Calculated properties

[HISS] oxygen vacancy with incorporated sulfur near the interface between amorphous La₂O₃ and the amorphous SiO₂ beneath it, 1.8 Å into the amorphous La2O3 from interface 1 (remark: one site in one model; the defect moves or rebonds away from this site; a lower structure may be missing; the passivant doesn't stay bonded at the defect; includes a wider rearrangement of the stack; an unsure charge correction; its depth differs with its charge; not checked against measurements): detachment energy of sulfur as a free atom when the Fermi level lies at the valence band edge of amorphous La₂O₃ = 15.31 eV, detachment energy of sulfur as a free atom when the Fermi level lies at midgap of amorphous La₂O₃ = 4.61 eV
[HSE06-D3//r2SCAN+rVV10] aniline adsorbed on GaN(0001), with H on three in four of the top Ga atoms, coverage 0.95 per nm², intact (remark: not checked against measurements; the slab has an unscreened polarization field; a bond of the surface opens): electronic adsorption energy ΔE_ads, exothermic negative = -2.05 eV